| Formula | Case | Method | Remark | XPS chemical shift of Al 2p3/2 from the substrate component [eV] |
|---|---|---|---|---|
| hydroxylated α-Al2O3(0001), with 15.3 bridging OH per nm² | Al atom (in C2H6Al; bonded to 2 C, and to 2 O of the surface) of the adsorbed product of the step O-H* + AlMe3 → O-AlMe2* + CH4, coverage 0.73 per nm² | PBEsol ΔSCF on r2SCAN+rVV10 geometries | its lab check passed, but had no case like this; the product may have lower forms | -0.54 |